Sc3InO6 (R3)
functional: r2SCAN
V/N: 12 Å³ per atom